DFT results

Crystal & Symmetry & Case & Functional & Result \\
\hline
orthorhombic GeNiZr & Pnma & - & r2SCAN meta-GGA & bulk modulus 163 GPa \\
orthorhombic InK$_{4}$NaS$_{4}$ & I222 & - & r2SCAN+rVV10 & density 2.44 g/cm³; energy above competing phases -4 meV/atom; cohesive energy 3.27 eV/atom \\
cubic CoAl (cobalt monoaluminide) & P2$_{1}$3 & - & r2SCAN meta-GGA & largest atomic moment 1.06 μB; magnetisation 0.00 T; size of the spin polarisation at Fermi level 0.00 %; lead of parallel spins over the best other order -12 meV per magnetic atom \\
orthorhombic Al$_{2}$Ru$_{3}$Zr & Cmmm & - & r2SCAN meta-GGA & shear modulus 98 GPa; Young's modulus 254 GPa \\
MgNi3B2 & P6222 & - & r2SCAN meta-GGA & volume 9.8 Å³/atom \\
hexagonal KTe$_{3}$W$_{3}$ & P6$_{3}$/m & (12$\bar{3}$0) face & r2SCAN+rVV10 & surface energy 0.33 J/m2 \\
NaRh3Ga2 & P-3m1 & - & r2SCAN meta-GGA & density 9.32 g/cm³; energy above competing phases 93 meV/atom; cohesive energy 4.26 eV/atom; states at Fermi level 0.39 per eV per atom \\
Ni4Cu14Be16TlBi & P4mm & - & GGA-PBEsol & formation energy -0.16 eV/atom \\
monoclinic SnCl$_{4}$ (stannic chloride) & P2$_{1}$/c & Sb$_\text{Sn}$ defect & the study of a defect in HSE06 (with r2SCAN+rVV10's lattice and size correction) & defect's acceptor level by HSE06, above the valence-band top 2.96 eV; defect's deepest level by HSE06, from the nearer band edge 2.24 eV; dopant donor level below the conduction-band bottom, by HSE06 2.58 eV \\
monoclinic H$_{4}$MnO$_{5}$P$_{2}$ & Cc & - & r2SCAN+U+rVV10 & exfoliation energy 14.6 meV/Å² \\
rhombohedral I$_{2}$Mg$_{3}$Te$_{2}$ & R$\bar{3}$m & - & HSE06 hybrid DFT & theoretical band gap 1.85 eV \\
monoclinic Cl$_{34}$Gd$_{3}$La$_{9}$O & Pm & - & an estimate of Ce³⁺'s light (r2SCAN+U ΔSCF and a learned potential's force constants, scaled to measurement) & estimated energy of Ce³⁺'s 5d-4f emission 3.49 eV \\
orthorhombic Al$_{2}$LiMg$_{2}$O$_{8}$V & Imm2 & - & r2SCAN+U & density 3.42 g/cm³; energy above competing phases 262 meV/atom \\
triclinic Al$_{2}$Ni$_{3}$ & P$\bar{1}$ & - & r2SCAN meta-GGA & bulk modulus 184 GPa \\
tetragonal Ba$_{3}$Bi$_{2}$O$_{5}$Sc$_{2}$Zn$_{2}$ & I4/mmm & (103) face & r2SCAN meta-GGA & surface energy 0.66 J/m2 \\
tetragonal Ag$_{15}$Cd$_{8}$CuGe$_{8}$Se$_{32}$ & P$\bar{4}$ & (101) face & r2SCAN meta-GGA & surface energy 0.35 J/m2 \\
cubic H$_{6}$K$_{2}$LiY & Fm$\bar{3}$m & - & r2SCAN meta-GGA & formation energy -0.36 eV/atom \\
La2ThV2N6 & I4/mmm & - & GGA-PBEsol & density 7.93 g/cm³; energy above competing phases -41 meV/atom; states at Fermi level 0.37 per eV per atom \\
scheelite-type KTcO4 & I41/a & - & derived from HSE06, and from the study of self-trapping (r2SCAN+rVV10, with the carrier's self-interaction removed) & theoretical band gap less the depth of the self-trapped hole's level 2.80 eV \\
orthorhombic Br$_{4}$Cs$_{2}$Mg & Pnma & - & r2SCAN+rVV10 & shear modulus 6 GPa; Young's modulus 15 GPa \\
tetragonal SrO$_{2}$ (strontium dioxide) & I4/mmm & compare: structure & GGA-PBEsol & band gap in PBEsol 2.75 eV \\
rhombohedral CaHf$_{2}$N$_{2}$ & R$\bar{3}$m & - & r2SCAN meta-GGA & formation energy -1.49 eV/atom \\
monoclinic NiV$_{2}$O$_{6}$ (nickel(II) metavanadate) & C2/m & ($\bar{2}$01) face & r2SCAN+U+rVV10 & semilocal ionisation energy 9.24 eV; semilocal electron affinity 6.72 eV \\
(C2H6)(S12) & R-3m & - & r2SCAN+rVV10 & magnetic moment 0.00 μB/atom \\